Simulation summary

r2SCAN+rVV10 gives a surface Cu atom (bonded to 9 Cu, and to C of the adsorbate; 0.1 Å above the adsorbate-free surface's top heavy atom; one of 2 alike) beside intact adsorbed CoCp(CO)2 on pristine copper (111) substrate (θ = 1.14 nm⁻²) a shortest Cu-Cu bond distance of 2.51 Å, a largest bond length d(Cu–Cu) of 2.60 Å and a length of the Cu-C bond to the adsorbed species of 2.03 Å.